| formula | symmetry | functional | volume [Å³/atom] |
|---|---|---|---|
| tetragonal YCaNO | P4/mmm | WC | 14.0 |
| cubic Ni$_2$Mo | Fd-3m | WC | 11.9 |
| monoclinic CdPb$_3$Se$_4$ | C2/m | SevenNet-0 (machine-learned potential) | 28.4 |
| tetragonal AgAcOSe | P4/nmm | CAM-B3LYP | 22.0 |